Calculated properties

When Hf3Co2Pd (P4/mmm) is calculated with r2SCAN, the shear modulus is 61.7 GPa, the Young's modulus is 163 GPa, the Poisson ratio is 0.32, the density is 12.6 g/cm³, the hydrostatic bulk modulus is 152 GPa and the universal anisotropy index is 0.07.

We ran r2SCAN on Ti$_3$Co$_2$Cu (P4/mmm) and found that its shear modulus is 73.9 GPa, its Young's modulus is 191 GPa, its Poisson ratio is 0.29, its density is 6.56 g/cm³, its hydrostatic bulk modulus is 150 GPa and its universal anisotropy index is 0.24.